* GaInSe₂ (space group Pmma), free-standing 2D crystal, number of layers: 1: rVV10 electron affinity (EA) 4.6 eV
* Al₃CuTi₂ (space group R3̄m): r2SCAN meta-GGA DOS within ~0.4 eV of EF 0.801 states/eV per atom
* PdSc₂Zn₅ (space group P2₁/m): SCAN+rVV10 DOS within ~0.4 eV of EF 0.419 states/eV per atom
* NbRu₃Si₂ (space group P4/mmm), neutral Nb on the Ru site (Nb_{Ru}) (13-fold site), 24-atom host supercell: HSE06 hybrid DFT DOS within ~0.4 eV of EF 0.343 states/eV per atom